Computed values

At the HSE06 on r2SCAN geometries level, a Zn atom (bonded to 4 O at 1.87 to 2.04 Å) in amorphous InGaZnO4 of low density (5.53 g/cm³) (defect-free, quenched sample 3) (remark: such values missed their lab check; a learned potential made the glass) shows a quadrupole coupling C_Q of ⁶⁷Zn of 29.1 MHz.